Calculated properties

| formula | space group | system | method | remark | result |
|---|---|---|---|---|---|
| Si (silicon) | Fd-3m, cubic | platinum replacing silicon at the Shockley partial of 90° character, Burgers vector 1/6⟨112⟩, line along ⟨110⟩, glide plane (111), core structure: glide set, with the double-period reconstruction, one defect per 15.4 Å of line | dielectric-dependent r2SCAN hybrid on r2SCAN geometries | the same calculation in r2SCAN missed its lab check | binding energy to the dislocation (positive if they attract, charge 0) 1.15 eV |
| CdTe | F-43m | O on Te's site at the perfect screw dislocation, Burgers vector 1/2⟨110⟩, line along ⟨110⟩, core structure: shuffle set, in the middle of a six-membered ring, one defect per 18.5 Å of line | dielectric-dependent r2SCAN hybrid on r2SCAN geometries | the same calculation in r2SCAN missed its lab check in Si | binding energy to the dislocation (positive if they attract, charge 0) 0.71 eV |
| Al | Fm-3m | Ag on Al's site at the 1/2⟨110⟩ 60° dislocation, Burgers vector 1/2⟨110⟩, line along ⟨110⟩, glide plane (111), one defect per 8.5 Å of line | r2SCAN on PBEsol geometries | this method missed its lab check | binding energy to the dislocation (positive if they attract) 0.07 eV |
| Cu (copper) | Fm-3m, cubic | substitutional Pd (Cu site) at the 1/2⟨110⟩ dislocation of edge character, Burgers vector 1/2⟨110⟩, line along ⟨112⟩, glide plane (111), one defect per 8.7 Å of line | PBEsol | the same calculation in r2SCAN missed its lab check | binding energy to the dislocation (positive if they attract) 0.16 eV |
| Ge (germanium) | Fd-3m, cubic | Ga substituting for Ge at the Lomer dislocation, Burgers vector 1/2⟨110⟩, line along ⟨110⟩, glide plane (001), core structure: 5/7 ring, one defect per 16.1 Å of line | HSE06 on r2SCAN geometries | the same calculation in r2SCAN missed its lab check in Si; an electronic state is unsure; the crystal between the cell's cores is strongly sheared | binding energy to the dislocation (positive if they attract, charge -1) 0.53 eV |
| GaN (gallium nitride) | P63mc, hexagonal | interstitial F at the ⟨a+c⟩ mixed TD, Burgers vector 1/3⟨11-23⟩, line along [0001], glide plane (1-100), lowest core structure found, one defect per 10.4 Å of line | HSE06 on r2SCAN geometries | the same calculation in r2SCAN missed its lab check in Si; the core shifts or is rebuilt, so it depends on the defects' spacing; may not be converged with the cell's size; the clean core glided as it trapped holes | binding energy to the dislocation (positive if they attract, Fermi level 1 eV above the valence band) 5.06 eV; binding energy to the dislocation (positive if they attract, Fermi level 2.79 eV above the valence band) 3.29 eV |
| Mo (molybdenum) | Im-3m, cubic | substitutional Ti (Mo site) at the mixed-character 1/2⟨111⟩ dislocation with 71° between line and Burgers vector, Burgers vector 1/2⟨111⟩, line along ⟨111⟩, glide plane (110), one defect per 8.1 Å of line | PBEsol | the same calculation in r2SCAN missed its lab check in other metals; only the best place tried, as it's hardly bound or is repelled | binding energy to the dislocation (positive if they attract) 0.02 eV |
| Rh (rhodium) | Fm-3m, cubic | Si_Rh at the 60° 1/2⟨110⟩ dislocation, Burgers vector 1/2⟨110⟩, line along ⟨110⟩, glide plane (111), one defect per 8.0 Å of line | PBEsol | the same calculation in r2SCAN missed its lab check in other metals | binding energy to the dislocation (positive if they attract) 0.60 eV |
| SiC (silicon carbide) | P63mc, hexagonal | P_Si at the Si core of the basal-plane 30° Shockley partial dislocation, 4H polytype, Burgers vector 1/3⟨1-100⟩, line along ⟨11-20⟩, glide plane (0001), core structure: glide set, with its core atoms paired along the line, one defect per 12.3 Å of line | r2SCAN | this method missed its lab check in Si | binding energy to the dislocation (positive if they attract, charge +1) 0.77 eV |
| GaAs (gallium arsenide) | F-43m, cubic | substitutional Cr on the Ga site at the As-core 30° Shockley partial, Burgers vector 1/6⟨112⟩, line along ⟨110⟩, glide plane (111), core structure: glide set, with its core atoms paired along the line, one defect per 16.0 Å of line | dielectric-dependent r2SCAN hybrid on r2SCAN geometries | the same calculation in r2SCAN missed its lab check in Si; includes the potential of a charged line, which depends on the cell | binding energy to the dislocation (positive if they attract, charge -1) 1.13 eV |
| Ru (ruthenium) | P63/mmc, hexagonal | Ru-site Ge at an ⟨a⟩ edge dislocation of the prismatic slip system, Burgers vector 1/3⟨11-20⟩, line along [0001], glide plane (1-100), one defect per 8.5 Å of line | RPBE on PBEsol geometries | the same calculation in r2SCAN missed its lab check in other metals | binding energy to the dislocation (positive if they attract) 1.23 eV |
| GaP (gallium phosphide) | F-43m, cubic | Ga-site Zn in the core of the 90° Ga-core Shockley partial, Burgers vector 1/6⟨112⟩, line along ⟨110⟩, glide plane (111), core structure: glide set, with the double-period reconstruction, one defect per 15.4 Å of line | HSE06 on r2SCAN geometries | the same calculation in r2SCAN missed its lab check in Si; includes the potential of a charged line, which depends on the cell | binding energy to the dislocation (positive if they attract, Fermi level 0.75 eV above the valence band) 0.87 eV; binding energy to the dislocation (positive if they attract, Fermi level 1.72 eV above the valence band) -0.06 eV |
| W (tungsten) | Im-3m, cubic | substitutional Ti (W site) at the mixed-character 1/2⟨111⟩ dislocation with 71° between line and Burgers vector, Burgers vector 1/2⟨111⟩, line along ⟨111⟩, glide plane (110), one defect per 8.2 Å of line | r2SCAN on PBEsol geometries | this method missed its lab check | binding energy to the dislocation (positive if they attract) 0.18 eV |